Calculated properties

crystal; space group; case; functional; work function [eV]
tetragonal zirconium nitride (Zr2N); P4_2/mnm, #136; (310)-oriented surface; r²SCAN; 3.8
hexagonal thorium platinum silicide (ThPt4Si); P6/mmm, #191; (11-20)-oriented surface; PBEsol; 4.6
tetragonal CoNiBe2 intermetallic; I4/mmm, #139; (211)-oriented surface, no spin; r²SCAN; 4.4
PrIr2Si2; P4/nmm; (112) surface; r²SCAN; 4.0
Hf3RhO; Cmcm; (150) surface; PBEsol; 3.8
tetragonal WRu intermetallic; P4/mmm, #123; (100)-oriented surface; r²SCAN; 4.2
tetragonal Ni3CdZn2Al12 intermetallic; P4/mmm, #123; (001)-oriented surface, no spin; PBEsol; 3.9
tetragonal ZrCr2 intermetallic; I4_1/amd, #141; (101)-oriented surface; r²SCAN; 3.1